First-principles data

a collision-limit estimate on PBE0-D3(BJ) predicts that the gas-phase reaction [Ga(CF3)3]2 → 2 Ga(CF3)3 (remark: not checked against measurements) has a log10 of an upper bound on the high-pressure rate constant in s⁻¹ (200 °C) of 11.9.

a collision-limit estimate on CCSD(T)//PBE0-D3(BJ) gives the gas-phase reaction Ta(allyl)Cl4 → TaCl4 + allyl (remark: not checked against measurements; the program warned about an electronic state) a log10 of an upper bound on the high-pressure rate constant in s⁻¹ (200 °C) of -1.1.